DFT results

LiP [P2_1/c, monoclinic], Te substitutional on P (4-fold site), site fraction 1/32 by hybrid DFT (HSE06) -> calculated largest energy gap near the Fermi level 0.794 eV, calculated E_gap (HOMO-LUMO) 0.794 eV, total spin moment ms of the cell 1 Bohr magnetons, maximum local spin moment 0.245 Bohr magnetons
AgY4 [I4/m, tetragonal], neutral Y interstitial, 25-atom supercell, Ag-rich conditions by r²SCAN+SOC (remark: doubtful: it includes the strain energy of another functional's geometry) -> ΔEf 2.37 eV
Ag3PdLa4 [P4/mmm, tetragonal], Cd substitutional on Pd, site fraction 1/4 by r²SCAN+SOC -> D(E) averaged from about 0.4 eV below to about 0.4 eV above EF 0.878 states/eV per atom
Zn2Ir4TiHf [P4/mmm, tetragonal], neutral Ti-on-Ir antisite defect, 32-atom supercell, referenced to the pure elements by TM (remark: doubtful: it includes the strain energy of another functional's geometry) -> ΔEf 1.55 eV
GaAl3In6P10 [C2, monoclinic] by hybrid DFT (HSE06) -> mixing energy relative to In3Ga2P5 and In3Al2P5 in the I-4m2 structure 0.552 meV per atom
Ti2Ni [Fd-3m], Ag substituting for Ti (6-fold site), 1 in 16 by rMS-RPBEl -> D(E) averaged from about 0.4 eV below to about 0.4 eV above EF 1.282 states/eV per atom
ZrS2, (001) surface slab, thickness ≈ 13 Å, O substituted for the outermost S by hybrid DFT (HSE06) -> electron affinity 4.46 eV
2H-WTe2 [P63/mmc], sheet, 1 layer by rev-vdW-DF2 -> valence band maximum below the vacuum level 4.91 eV
InAlAs2 [Amm2], neutral As vacancy (next to 3 Al, 1 As and 1 In), 48-atom cell, from the pure elements by DFT (PBEsol) -> ΔEf 1.18 eV
Zn6NiIrBa2 [R-3m, rhombohedral], (11-20) facet, 6.6-Å-thick slab by DFT (LDA) -> work function Φ 2.83 eV
InSiTe3 [P-31m, trigonal] by HSE06+D3 -> calculated energy band gap 1.04 eV
V3Zn3Al [P63/m] by GAM (remark: doubtful: it includes the strain energy of another functional's geometry) -> ΔEf -0.04 eV per atom
SnInAg [R3m, rhombohedral] by hybrid DFT (HSE06) -> D(E) averaged from about 0.2 eV below to about 0.2 eV above EF 0.385 states/eV per atom, mean magnitude of the group velocity on the Fermi surface 10.37 10⁵ m/s
NaBa4Ta3O12 [Im-3m] by DFT (PBEsol) -> conduction-band effective mass 0.76 m_e
V15ScTa8 [R-3m, rhombohedral] by HSEsol -> D(E) averaged from about 0.4 eV below to about 0.4 eV above EF 0.988 states/eV per atom
InZr4SiC2 [P-6m2, hexagonal] by PET-OMat-S (machine-learned potential) -> ΔEf -0.77 eV per atom
HgCd3MgSeTe4 [P1, triclinic] by PET-OMat-S+D3(BJ) (machine-learned potential) -> bulk modulus K 41 GPa
PdAuBi6 [R-3], (11-20) surface, 7.0 Å film by DFT (r2SCAN) -> average nearest-neighbor distance ⟨dNN⟩ 2.821 Å, film thickness measured between the outermost atomic centers 6.665 Å, shortest nearest-neighbor distance 2.756 Å
SrSbO2Cl [Cmcm, orthorhombic], (100) facet, 11.3-Å-thick slab by DFT (LDA) -> surface energy σ 1.12 J/m²
BiIO4 [Pca2_1, orthorhombic], P substitutional on O (site 2 of 4), site fraction 1/16 by r²SCAN+D3(BJ) -> total spin moment ms of the cell 1 Bohr magnetons, maximum local spin moment 0.462 Bohr magnetons
Ni6FeCr [P4/mmm, tetragonal], neutral Fe-on-Cr antisite defect, 32-atom supercell, referenced to the pure elements by r²SCAN+rVV10 -> ΔEf -0.77 eV
Al2CuPt2MnTi2 [P-4m2, tetragonal] by MVS -> D(E) averaged from about 0.4 eV below to about 0.4 eV above EF 0.521 states/eV per atom
Ni2La3Si3 [Cmcm, orthorhombic], (010) facet, 10.9-Å-thick slab by r²SCAN+rVV10 -> D(E) averaged from about 0.2 eV below to about 0.2 eV above EF 0.588 states/eV per atom
ZnNi3C [Pm-3m, cubic], Li substitutional on Zn, site fraction 1/8 by r²SCAN+rVV10 -> substitution energy E_sub -0.27 eV